First-principles data

formula, symmetry, case, functional, remark, result
thortveitite (Sc2Si2O7), C2/m, "(110) surface, 10.1 Å film", PBEsol, -, calculated Eg 4.24 eV
(11-20) BeMgO2 surface, P3m1, 6.1 Å thick, HSE06@PBE, -, calculated direct band gap 5.115 eV
AlInGa2O6, Cm, -, PBE, -, average distance from Al to its 4 nearest neighbors 1.844 angstrom; average distance from In to its 4 nearest neighbors 2.020 angstrom
(11-20) Sn4PbS3Te2 surface, R3m, 8.6 Å thick, PBE, -, surface formation energy 0.14 J/m^2
YSc2InN4, R-3m, "Vac_In^× defect, 32-atom supercell", r2SCAN, -, maximum spin magnetic moment on a single atom 0.098 μ_B
Al2InGa3N6, P31m, -, AM05, -, hole eff. mass (directional harmonic avg.) 0.489 m₀
B1 indium(III) nitride, -, "Si_N defect, x_Si = 25%", PBE+D3, doubtful, DOS near EF (about ±0.4 eV) 0.467 states/eV per atom
Mn2SeSO8, Amm2, -, PBE, doubtful, effective mass of electrons 1.35 m₀